At the transition-state theory on optB88-vdW//r2SCAN+rVV10 level, the reaction C4H10O3P* + H2O → BuPO3H2 + OH* at a full inhibitor layer of butylphosphonic acid (bound by BuPO3H2 → PC4H10O3* + ½ H2; 5.7 per nm²) on bare Ru(0001) surface (1.57 nm² cell, gas at 10 Pa) (remark: r2SCAN+rVV10 missed its lab check on layers' densities and losses; a higher saddle may lie on the way; a lower path may exist; other bonds change too) shows a log10(k_−1/s⁻¹) for the reverse step at 250 °C of 10.6.

At the DFT-PBEsol level, a S interstitial defect (S_i) in orthorhombic hafnium oxide (Pca21) (in the lowest form on its migration path) (remark: a rival form or path lies close; not checked against measurements) shows a lowest diagonal component of the elastic dipole tensor in its principal axes, for charge state -2 and a Fermi level at the valence band edge (positive if it swells the crystal) of 13.8 eV, a middle of the three eigenvalues of the elastic dipole P, charge state q = -2, Fermi level pinned at the VBM, P > 0 for expansion of 27.2 eV and a P_max(q = -2, EF = E_VBM), largest eigenvalue of the elastic dipole tensor (positive = expansion) of 32.7 eV.

At the r2SCAN+rVV10 level, the perovskite compound CaZrO3 ((001) film at +1% biaxial strain, space group P21/m) (remark: not checked against measurements) shows a strain energy referenced to the fully relaxed, stress-free cell of 13.3 meV per formula unit and a mean biaxial stress (negative if compressive) of 3.3 GPa.

At the DFT-r2SCAN level, an O atom (bonded to 1 In, 1 Ga and 1 Zn; to 1 In, 1 Ga and 2 Zn without the defect; 3.29 Å from the defect) at interstitial H (charge +1; as a hydroxyl; nearest metals Ga at 2.4 Å, Zn at 2.4 Å, Zn at 2.5 Å, Zn at 2.8 Å and Ga at 2.9 Å) in InGaZnO4 (amorphous) (remark: such values missed their lab check; a learned potential made the glass) shows a ¹⁷O C_Q of 5.43 MHz and a quadrupole asymmetry parameter η of 0.36.

According to HSE06 on r2SCAN geometries, an H atom (neighbours Zn at 1.70 Å (which has 3 O), Zn at 1.87 Å (4 O); nearest O at 2.67 and 2.73 Å) at an O vacancy holding two H (charge 0; as two H on metals; the missing O was bonded to 1 In and 3 Zn; nearest metals Zn at 1.9 Å, Zn at 2.1 Å, In at 2.1 Å, Zn at 2.8 Å and Zn at 3.3 Å) in amorphous indium gallium zinc oxide with an atomic ratio of In:Ga:Zn = 3:1:1 (remark: such values missed their lab check, which had only other elements; a learned potential made the glass) has a C_Q (e²qQ/h) of ²H of 0.063 MHz and a quadrupole asymmetry parameter η of 0.15.

According to r2SCAN+rVV10, an O atom (bonded to C, and to Al of the surface) of intact adsorbed HCHO on non-crystalline Al2O3 carrying 7.2 OH per nm² of surface (coverage 0.90 per nm²) (remark: one small patch, and a learned potential made the glass; the surface is metastable, as it has a lower form; at best metastable, as a reacted form is lower) has a r(O-C) of 1.22 angstrom, a distance from adsorbate O to the bonded surface Al atom of 2.02 angstrom and a height above the topmost non-hydrogen atom of the adsorbate-free surface of -0.1 angstrom.

According to CCSD(T)//ωB97X-D3(BJ), gaseous CCl2I2 (name: dichlorodiiodomethane) (remark: not checked against measurements) has an adiabatic ionization energy (rearranged cation) of 9.24 eV, a vertical electron affinity of 0.99 eV and an adiabatic electron affinity EA_ad of 1.79 eV.

According to HSE06 ΔSCF on r2SCAN+rVV10 geometries, a C atom (in CH3; bonded to 3 H, and to Ga of the surface) of reacted SiMe3Cl (split into C2H6ClSi (on Ga and N) and CH3 (on Ga)) on clean GaN(10-10) surface (coverage 1.01 per nm²) (remark: not checked against measurements; other products may be lower) has a C 1s XPS chemical shift vs. C bonded to 3 H and one Si in gas-phase TMCS of -1.73 eV.